Simulation summary

| crystal | case | functional | mean bond length from Te to Cl [Å] | number of hydrogen bonds donated to the outer waters | number of hydrogen bonds accepted from the outer waters |
|---|---|---|---|---|---|
| [TeCl5]⁻(aq) | square pyramidal, singlet | B3LYP-D4/C-PCM with 12 explicit outer waters | 2.527 | 0.00 | 4 |